Calculations on a randomly substituted solid solution of Gd3Bi0.25Sb0.75O3 (space group C2/m) with r²SCAN yield a mixing energy of 0.2 meV atom⁻¹, an Ω (regular solution model) of 0.009 eV per shared site, a spin magnetisation per atom of 0.00 μ_B/atom, a density of 8.12 g/cm³ and a volume expansion relative to Vegard's rule of 0.0 %.

Calculations on a randomly substituted solid solution of GdFe0.25Ti0.75O3 (space group Pnma) with r2SCAN+U yield a mixing energy of -30.1 meV atom⁻¹, an Ω (regular solution model) of -0.803 eV per shared site, a spin magnetisation per atom of 1.10 μ_B/atom, a density of 7.15 g/cm³ and a volume expansion relative to Vegard's rule of 0.5 %.

Calculations on a randomly substituted solid solution of TiGa0.5Al0.5 (space group P4/mmm) with r²SCAN yield a mixing energy of -0.6 meV atom⁻¹, an Ω (regular solution model) of -0.005 eV per shared site, a spin magnetisation per atom of 0.00 μ_B/atom, a density of 5.08 g/cm³ and a volume expansion relative to Vegard's rule of -0.1 %.

With r²SCAN, we obtain for a randomly substituted solid solution of Pt0.25Pd0.75Si (space group Pnma) a mixing energy of -7.1 meV atom⁻¹, an Ω (regular solution model) of -0.076 eV per shared site, a density of 8.76 g/cm³ and a volume expansion relative to Vegard's rule of 0.0 %.

With r²SCAN, we obtain for a random alloy of Sc1.3In0.7Ge2O7 (space group C2/m) (remark: The cell didn't keep the structure that is given, since the atoms of one kind of site moved 0.09 Å together, so its values are those of a distorted form) a mixing energy of 0.4 meV atom⁻¹, an Ω (regular solution model) of 0.011 eV per shared site, a density of 4.74 g/cm³ and a volume expansion relative to Vegard's rule of -0.1 %.

With r²SCAN, we obtain for a randomly substituted solid solution of Al1.792Ga0.208O3 (space group R-3c) a mixing energy of 4.8 meV atom⁻¹, an Ω (regular solution model) of 0.128 eV per shared site, a density of 4.27 g/cm³ and a volume expansion relative to Vegard's rule of 0.1 %.

With r2SCAN+rVV10, we obtain for a randomly substituted solid solution of Bi2Te1.867Se1.133 (space group R-3m) a mixing energy of 12.5 meV atom⁻¹, an Ω (regular solution model) of 0.089 eV per shared site, a density of 7.52 g/cm³ and a volume expansion relative to Vegard's rule of 0.7 %.

Calculations on a randomly substituted solid solution of Ti3Ga0.25Ge0.75C2 (space group P63/mmc) with r²SCAN yield a mixing energy of -6.6 meV atom⁻¹, an Ω (regular solution model) of -0.212 eV per shared site, a density of 5.38 g/cm³ and a volume expansion relative to Vegard's rule of -0.1 %.

With r2SCAN+rVV10, we obtain for a randomly substituted solid solution of InSb0.889As0.111 (space group F-43m) a mixing energy of 6.0 meV atom⁻¹, an Ω (regular solution model) of 0.122 eV per shared site, a density of 5.67 g/cm³ and a volume expansion relative to Vegard's rule of 0.0 %.

Calculations on a randomly substituted solid solution of Sc0.1Y0.9VO4 (space group I41/a) with r²SCAN yield a mixing energy of 3.5 meV atom⁻¹, an Ω (regular solution model) of 0.232 eV per shared site, a density of 4.73 g/cm³ and a volume expansion relative to Vegard's rule of 0.0 %.

Calculations on a randomly substituted solid solution of Y5Ge1.5Si1.5 (space group P63/mcm) with r²SCAN yield a mixing energy of -0.3 meV atom⁻¹, an Ω (regular solution model) of -0.003 eV per shared site, a density of 4.95 g/cm³ and a volume expansion relative to Vegard's rule of 0.0 %.

Calculations on a randomly substituted solid solution of Mo2.25Nb0.75B2 (space group P4/mbm) with r²SCAN yield a mixing energy of -11.1 meV atom⁻¹, an Ω (regular solution model) of -0.099 eV per shared site, a density of 8.73 g/cm³ and a volume expansion relative to Vegard's rule of -0.1 %.

With r2SCAN+U, we obtain for a randomly substituted solid solution of In2V0.625Ti0.375O5 (space group Pna21) a mixing energy of 0.5 meV atom⁻¹, an Ω (regular solution model) of 0.016 eV per shared site, a spin magnetisation per atom of 0.08 μ_B/atom, a density of 6.33 g/cm³ and a volume expansion relative to Vegard's rule of 0.0 %.

Calculations on a randomly substituted solid solution of GdGa0.5Ti0.5O3 (space group Pnma) with r2SCAN+U yield a mixing energy of 4.7 meV atom⁻¹, an Ω (regular solution model) of 0.095 eV per shared site, a spin magnetisation per atom of 1.30 μ_B/atom, a density of 7.59 g/cm³ and a volume expansion relative to Vegard's rule of 0.2 %.

With r2SCAN+rVV10, we obtain for a randomly substituted solid solution of Sb0.208Bi1.792S3 (space group Pnma) a mixing energy of 0.6 meV atom⁻¹, an Ω (regular solution model) of 0.017 eV per shared site, a density of 6.57 g/cm³ and a volume expansion relative to Vegard's rule of 0.1 %.

With r2SCAN+rVV10, we obtain for a randomly substituted solid solution of InSb0.756As0.244 (space group F-43m) a mixing energy of 11.9 meV atom⁻¹, an Ω (regular solution model) of 0.129 eV per shared site, a density of 5.67 g/cm³ and a volume expansion relative to Vegard's rule of -0.1 %.

Calculations on a randomly substituted solid solution of LaCr0.25Ti0.75O3 (space group Pnma) with r2SCAN+U yield a mixing energy of 3.6 meV atom⁻¹, an Ω (regular solution model) of 0.097 eV per shared site, a spin magnetisation per atom of 0.00 μ_B/atom, a density of 6.31 g/cm³ and a volume expansion relative to Vegard's rule of 0.0 %.

Calculations on a random alloy of Si2.25Fe0.75N4 (space group P63/m) with r²SCAN yield a mixing energy of 89.1 meV atom⁻¹, an Ω (regular solution model) of 1.109 eV per shared site, a density of 3.49 g/cm³ and a volume expansion relative to Vegard's rule of 2.5 %.

With r2SCAN+U, we obtain for a randomly substituted solid solution of GdMn0.25Ti0.75O3 (space group Pnma) a mixing energy of -35.3 meV atom⁻¹, an Ω (regular solution model) of -0.941 eV per shared site, a spin magnetisation per atom of 1.05 μ_B/atom, a density of 7.08 g/cm³ and a volume expansion relative to Vegard's rule of 1.3 %.

With r²SCAN, we obtain for a randomly substituted solid solution of Ti0.375Hf0.625O2 (space group P21/c) a mixing energy of 22.7 meV atom⁻¹, an Ω (regular solution model) of 0.291 eV per shared site, a density of 8.18 g/cm³ and a volume expansion relative to Vegard's rule of 1.1 %.

Calculations on a randomly substituted solid solution of Sr4Hf1.143Ti1.857O10 (space group I4/mmm) with r²SCAN yield a mixing energy of 5.4 meV atom⁻¹, an Ω (regular solution model) of 0.130 eV per shared site, a density of 5.90 g/cm³ and a volume expansion relative to Vegard's rule of 0.0 %.

With r2SCAN+U, we obtain for a randomly substituted solid solution of YV0.75Ti0.25O3 (space group Pnma) a mixing energy of -6.8 meV atom⁻¹, an Ω (regular solution model) of -0.182 eV per shared site, a spin magnetisation per atom of 0.35 μ_B/atom, a density of 5.47 g/cm³ and a volume expansion relative to Vegard's rule of 0.0 %.

Calculations on a randomly substituted solid solution of Hf0.128W0.872S2 (space group R3m) with r2SCAN+rVV10 (remark: The semilocal gap was 0.10 eV narrower at other k-points than at the end members' valleys, so the gap is too wide by about that) yield a mixing energy of 36.8 meV atom⁻¹, an Ω (regular solution model) of 0.988 eV per shared site, a density of 7.43 g/cm³ and a volume expansion relative to Vegard's rule of -1.0 %.

Calculations on a random alloy of InP0.622As0.378 (space group F-43m) with r2SCAN+rVV10 yield a mixing energy of 3.7 meV atom⁻¹, an Ω (regular solution model) of 0.032 eV per shared site, a density of 5.10 g/cm³ and a volume expansion relative to Vegard's rule of -0.1 %.

Calculations on a randomly substituted solid solution of GeTe0.062Se0.938 (space group Pnma) with r2SCAN+rVV10 yield a mixing energy of 4.4 meV atom⁻¹, an Ω (regular solution model) of 0.149 eV per shared site, a density of 5.34 g/cm³ and a volume expansion relative to Vegard's rule of 0.8 %.

Calculations on a random alloy of Al0.75Ti0.25N (space group P63mc) with r²SCAN yield a mixing energy of 177.6 meV atom⁻¹, an Ω (regular solution model) of 1.894 eV per shared site, a spin magnetisation per atom of 0.03 μ_B/atom, a density of 3.54 g/cm³ and a volume expansion relative to Vegard's rule of 1.8 %.

Calculations on a randomly substituted solid solution of Mg0.5Cd0.5GeAs2 (space group I-42d) with r2SCAN+rVV10 yield a mixing energy of -0.3 meV atom⁻¹, an Ω (regular solution model) of -0.005 eV per shared site, a density of 4.90 g/cm³ and a volume expansion relative to Vegard's rule of 0.0 %.

Calculations on a random alloy of BeS0.108Se0.892 (space group F-43m) with r²SCAN yield a mixing energy of 4.9 meV atom⁻¹, an Ω (regular solution model) of 0.102 eV per shared site, a density of 4.08 g/cm³ and a volume expansion relative to Vegard's rule of 0.0 %.

With r²SCAN, we obtain for a random alloy of TeO1.5S0.5 (space group P41212) (remark: The cell didn't keep the structure that is given, since its atoms moved up to 1.8 Å from their sites, so its values are those of a distorted form) a mixing energy of 66.7 meV atom⁻¹, an Ω (regular solution model) of 0.533 eV per shared site, a density of 4.69 g/cm³ and a volume expansion relative to Vegard's rule of 11.5 %.

With r²SCAN, we obtain for a randomly substituted solid solution of CuGa0.75In0.25Se2 (space group I-42d) a mixing energy of 4.1 meV atom⁻¹, an Ω (regular solution model) of 0.088 eV per shared site, a density of 5.58 g/cm³ and a volume expansion relative to Vegard's rule of 0.0 %.

With r2SCAN+U, we obtain for a randomly substituted solid solution of CaMg0.75Co0.25Si2O6 (space group C2/c) a mixing energy of -0.1 meV atom⁻¹, an Ω (regular solution model) of -0.004 eV per shared site, a density of 3.39 g/cm³ and a volume expansion relative to Vegard's rule of 0.0 %.

With r²SCAN, we obtain for a randomly substituted solid solution of Mo0.375Ga0.625N (space group P63mc) (remark: The cell didn't keep the structure that is given, since its atoms lie 0.29 Å (rms) from their sites, so its values are those of a distorted form) a mixing energy of 169.7 meV atom⁻¹, an Ω (regular solution model) of 1.448 eV per shared site, a density of 6.53 g/cm³ and a volume expansion relative to Vegard's rule of 2.8 %.